[GGA-PBE] cubic indium(III) nitride(1 1 0), 14.3 Å thin film: mean distance to the nearest neighbour = 2.157 Å, distance between the film's outermost nuclei = 12.61 Å, shortest distance between two atoms = 2.086 Å
[GGA-PBE] TaNbN2 in P-6m2 (remark: doubtful: it includes the strain energy of another functional's geometry): energy of formation = -1.2 eV/atom